Ba2SrNBi (P4/mmm, tetragonal), neutral antisite Sr on the Ba sublattice (SrBa), 30-atom cell by DFT-r2SCAN => mean outward shift of the defect site's first shell of neighbours -0.083 Å, largest shift of a host atom 0.083 Å
Sc2HfIn3 (P4/mmm, tetragonal), neutral Sc-site vacancy (VSc), 24-atom cell by DFT-r2SCAN => mean outward shift of the defect site's first shell of neighbours -0.027 Å, largest shift of a host atom 0.059 Å
NaSr2RuO6 (P21/c, monoclinic), neutral antisite Sr on the Na sublattice (SrNa), 40-atom cell by DFT-r2SCAN => mean outward shift of the defect site's first shell of neighbours 0.066 Å, largest shift of a host atom 0.208 Å
InAl3B2P6 (P1), neutral B vacancy (site 2 of 2), 24-atom cell by DFT-r2SCAN => mean outward shift of the defect site's first shell of neighbours -0.340 Å, largest shift of a host atom 1.817 Å
CaNiGa6 (P4/mmm, tetragonal), neutral Ga-site vacancy (VGa) (5-fold site), 32-atom cell by DFT-r2SCAN => mean outward shift of the defect site's first shell of neighbours -0.168 Å, largest shift of a host atom 0.231 Å
ScPt2Ag (I4/mmm, tetragonal), neutral Pt-site vacancy (VPt), 32-atom cell by DFT-r2SCAN => mean outward shift of the defect site's first shell of neighbours -0.025 Å, largest shift of a host atom 0.099 Å
Zr2FeNi9 (P4/mmm, tetragonal), neutral antisite Zr on the Ni sublattice (ZrNi) (site 4 of 4), 48-atom cell by DFT-r2SCAN => mean outward shift of the defect site's first shell of neighbours 0.106 Å, largest shift of a host atom 0.179 Å
Hf3Au5 (P4/mmm, tetragonal), neutral Au-site vacancy (VAu) (site 2 of 3), 32-atom cell by DFT-r2SCAN => mean outward shift of the defect site's first shell of neighbours -0.086 Å, largest shift of a host atom 0.419 Å
Fe3PtPdNi7 (Pmm2, orthorhombic), neutral Pt-site vacancy (VPt), 48-atom cell by DFT-r2SCAN => mean outward shift of the defect site's first shell of neighbours -0.070 Å, largest shift of a host atom 0.126 Å
Y5InAl2 (Fmmm, orthorhombic), neutral antisite Y on the In sublattice (YIn), 32-atom cell by DFT-r2SCAN => mean outward shift of the defect site's first shell of neighbours 0.091 Å, largest shift of a host atom 0.160 Å
SrAuO2 (C2/m), neutral Sr vacancy, 24-atom cell by DFT-r2SCAN => mean outward shift of the defect site's first shell of neighbours 0.185 Å, largest shift of a host atom 0.347 Å
La8Ge5Sb (I-4, tetragonal), neutral La-site vacancy (VLa) (3-fold site), 28-atom cell by DFT-r2SCAN => mean outward shift of the defect site's first shell of neighbours 0.245 Å, largest shift of a host atom 0.511 Å
ordered Ga0.5Al0.5P0.75As0.25 (Pm, monoclinic), neutral As-site vacancy (VAs), 32-atom cell by DFT-r2SCAN => mean outward shift of the defect site's first shell of neighbours -0.186 Å, largest shift of a host atom 0.416 Å
CrGa4 (Im-3m), neutral Cr-on-Ga antisite, 25-atom cell by DFT-r2SCAN (remark: doubtful) => mean outward shift of the defect site's first shell of neighbours 0.037 Å, largest shift of a host atom 0.039 Å
W4C3 (I4/mmm, tetragonal), neutral C-site vacancy (VC) (site 2 of 2), 35-atom cell by DFT-r2SCAN => mean outward shift of the defect site's first shell of neighbours -0.100 Å, largest shift of a host atom 0.152 Å
Ba3Sc2HfO9 (P-3m1, trigonal), neutral antisite Hf on the Sc sublattice (HfSc), 30-atom cell by DFT-r2SCAN => mean outward shift of the defect site's first shell of neighbours -0.028 Å, largest shift of a host atom 0.037 Å
Ca3Mg4La (P4/mmm, tetragonal), neutral Mg-site vacancy (VMg) (next to 4 Ca and 4 La), 32-atom cell by DFT-r2SCAN => mean outward shift of the defect site's first shell of neighbours -0.144 Å, largest shift of a host atom 0.312 Å
NbIrNi4 (F-43m, cubic), neutral antisite Nb on the Ir sublattice (NbIr), 24-atom cell by DFT-PBEsol => mean outward shift of the defect site's first shell of neighbours 0.014 Å, largest shift of a host atom 0.124 Å
Hf3Ta4C7 (C2/m, monoclinic), neutral antisite Ta on the Hf sublattice (TaHf) (site 2 of 2), 42-atom cell by DFT-r2SCAN => mean outward shift of the defect site's first shell of neighbours -0.042 Å, largest shift of a host atom 0.043 Å
Nb6MnAl (Pm-3, cubic), neutral Mn-site vacancy (VMn), 32-atom cell by DFT-PBEsol => mean outward shift of the defect site's first shell of neighbours 0.056 Å, largest shift of a host atom 0.061 Å
Au2Cu2SnSb (I4mm, tetragonal), neutral Au-site vacancy (VAu) (next to 1 Au, 4 Cu, 4 Sb and 1 Sn), 30-atom cell by DFT-r2SCAN => mean outward shift of the defect site's first shell of neighbours -0.096 Å, largest shift of a host atom 0.208 Å
Y2Ni3Cu (P63/mmc), neutral Cu-on-Y antisite, 36-atom cell by DFT-r2SCAN => mean outward shift of the defect site's first shell of neighbours -0.051 Å, largest shift of a host atom 0.650 Å
MgHf2C (P63/mmc, hexagonal), neutral Hf-site vacancy (VHf), 32-atom cell by DFT-r2SCAN => mean outward shift of the defect site's first shell of neighbours 0.102 Å, largest shift of a host atom 0.124 Å
A15 Nb3Sb, neutral Nb-site vacancy (VNb), 32-atom cell by DFT-r2SCAN => mean outward shift of the defect site's first shell of neighbours 0.005 Å, largest shift of a host atom 0.049 Å